the vapor-phase conversion of Nb(CH3)3Cl2 and Si2H6 into NbH(CH3)2Cl2 and CH3SiH2SiH3 by exchange of ligands was studied in ωB97X-D3(BJ), where its length of the new niobium–hydrogen bond in the first reaction product equals 1.72 angstrom, its Nb–H Mayer bond order in the first product (new bond) equals 0.97, its Hirshfeld charge of Nb in the first product equals 0.74 e, its Si-C bond length in the second product (bond formed by the reaction) equals 1.88 angstrom, its second-product Mayer bond order for the newly created Si–C bond equals 1.11 and its Hirshfeld charge q(Si) at the reaction site of product 2 equals 0.23 e.